Simulation summary

When three-reactant thermal ALD of ruthenium on the Ru(0001) facet, with a Ru(CH2CHCHCH2)(CO)3 dose, then an O2 dose, then a CH3OH dose (doses: 10 Pa for 2 s then 100 Pa for 10 s then 100 Pa for 10 s, with 5 s purges) is calculated with a mean-field microkinetic model on optB88-vdW//rev-vdW-DF2 (worse than guessing on published processes) (remark: this model missed its lab check; the precursor already loosens a ligand as it lands; the model has no sink for the precursor's carbon, so any that stays limits growth), the lowest temperature of the ALD window (scanned from 50 to 400 °C) is 225 °C.
We ran a mean-field microkinetic model on optB88-vdW//rev-vdW-DF2 (worse than guessing on published processes) on Rh thermal ALD on Rh(111) with Rh(acac)(COD) as the precursor and N2O as the co-reactant (doses: 10 Pa for 2 s then 100 Pa for 10 s, with 5 s purges, acac: acetylacetonate, cod: 1,5-cyclooctadiene) (remark: this model missed its lab check; the model has no sink for the precursor's carbon, so any that stays limits growth) and found that its lowest temperature of the ALD window (scanned from 50 to 400 °C) is 250 °C.
When Ir-on-Ir(211) thermal ALD with a CpIr(ethylene)2 half-cycle followed by the NH3 half-cycle (doses: 10 Pa for 2 s then 100 Pa for 10 s, with 5 s purges) is calculated with a mean-field microkinetic model on rev-vdW-DF2 (worse than guessing on published processes) (remark: this model missed its lab check; every site acts as a step edge in the model; the precursor already loosens a ligand as it lands; the model has no sink for the precursor's carbon, so any that stays limits growth; rests on which adsorbates are assumed to crowd each other; the precursor may go on decomposing, so the real window may end far lower; the film may be impure), the lowest temperature of the ALD window (scanned from 50 to 400 °C) is 325 °C.
When molybdenum thermal ALD on the Mo(111) surface by alternating MoCl4 and N2H4 pulses (doses: 10 Pa for 2 s then 100 Pa for 10 s, with 5 s purges) is calculated with a mean-field microkinetic model on RPBE//rev-vdW-DF2 (worse than guessing on published processes) (remark: this model missed its lab check; saturation is unsure, as dense layers rebuild the surface), the lowest temperature of the ALD window (scanned from 50 to 400 °C) is 225 °C.